Simulation summary

cubic nickel hydride (NiH) in No. 225, (001) surface, 7.3 Å film / LDA (remark: doubtful) / density of states within about 0.2 eV of the Fermi level 0.502 states/eV per atom